First-principles data

Formula  Space group  Case  Theory  Remark  Result
C10H20MgO12  No. 2  -  PET-OMat-S+D3(BJ) (machine-learned potential)  -  lowest zone-center optical phonon frequency (negative if imaginary) 57.44 cm^-1
Ag1 Cl6 Cs2 Ir1  No. 225  -  SevenNet-l3i5 (machine-learned potential)  -  lowest zone-center optical phonon frequency (negative if imaginary) 32.14 cm^-1
Ba1 Bi1 P1 Ru2  No. 107  -  HSE12s  -  lowest zone-center optical phonon frequency (negative if imaginary) 76.99 cm^-1
Cu1 In5 S4 Se4  No. 111  -  PBEsol  -  lowest zone-center optical phonon frequency (negative if imaginary) 42.42 cm^-1
Ge2 Ni1 Ta2  No. 12  -  SevenNet-l3i5 (machine-learned potential)  -  lowest zone-center optical phonon frequency (negative if imaginary) 49.71 cm^-1
Bi1 C1 F1 N2  No. 63  -  PBEsol  -  lowest zone-center optical phonon frequency (negative if imaginary) 39.54 cm^-1; average high-frequency dielectric constant 6.829; long-wavelength index of refraction (isotropic average) 2.613
Al3 Cd2 Mg1 Sc6  No. 12  -  MACE-MPA-0 (machine-learned potential)  -  lowest zone-center optical phonon frequency (negative if imaginary) 42.75 cm^-1
Ca2MgAg4Ga3  P-4m2  -  PET-OMat-S (machine-learned potential)  doubtful: it relaxed to a cell whose proportions differ from the given one's by over 8%  lowest zone-center optical phonon frequency (negative if imaginary) 43.10 cm^-1
Ni7AuSn8  P-3m1  -  HSE06  -  lowest zone-center optical phonon frequency (negative if imaginary) 59.51 cm^-1
Hg4 S5 Zn1  No. 156  -  PET-OMAD-S (machine-learned potential)  -  lowest zone-center optical phonon frequency (negative if imaginary) 12.31 cm^-1
Fe4 Ni3 Pd2 Pt1  No. 99  -  PBEsol  -  lowest zone-center optical phonon frequency (negative if imaginary) 53.74 cm^-1
Al4 Cu1 Ir2 Ni1  No. 38  -  PBEsol  -  lowest zone-center optical phonon frequency (negative if imaginary) 93.46 cm^-1
As1 Ga1 In3 Sb3  No. 160  -  PBEsol  -  lowest zone-center optical phonon frequency (negative if imaginary) 29.17 cm^-1
strontium nitride chloride (Sr2NCl)  No. 166  on the lattice of Ca2NCl  r2SCAN  -  lowest zone-center optical phonon frequency (negative if imaginary) 144.2 cm^-1
B2 Ga1 N2 P1  No. 156  -  PET-OMAD-S (machine-learned potential)  -  lowest zone-center optical phonon frequency (negative if imaginary) 91.98 cm^-1
NaScPb2O6  R3  -  PBEsol  -  lowest zone-center optical phonon frequency (negative if imaginary) 120.4 cm^-1
XeF4  I4/m  at 4 GPa  PBEsol+D3(BJ)  -  lowest zone-center optical phonon frequency (negative if imaginary) 176.4 cm^-1
Eu1 Ga1 Ni2  No. 194  -  SevenNet-l3i5 (machine-learned potential)  -  lowest zone-center optical phonon frequency (negative if imaginary) 47.21 cm^-1
GeSbSe  C2/m  -  PET-MAD-S 1.6+D3(BJ) (machine-learned potential)  -  lowest zone-center optical phonon frequency (negative if imaginary) 39.95 cm^-1
Ga2 Se1 Te1  No. 187  -  PET-OMat-S+D3(BJ) (machine-learned potential)  -  lowest zone-center optical phonon frequency (negative if imaginary) 18.66 cm^-1
Cs2MgGeS4  I-42m  -  r2SCAN  -  lowest zone-center optical phonon frequency (negative if imaginary) 35.22 cm^-1
Ga2 Hf4 S1  No. 12  -  PET-OMat-S (machine-learned potential)  -  lowest zone-center optical phonon frequency (negative if imaginary) 71.98 cm^-1
C4H5N3O2  No. 1  -  rVV10  -  lowest zone-center optical phonon frequency (negative if imaginary) 80.95 cm^-1
In3 N6 Sc2 Y1  No. 156  -  N12  -  lowest zone-center optical phonon frequency (negative if imaginary) 60.70 cm^-1; average high-frequency dielectric constant 9.593; long-wavelength index of refraction (isotropic average) 3.097